* SrMg3SnN4 (space group Cm): HSE06 (remark: without LO-TO splitting) top zone-centre optical mode 729 cm^-1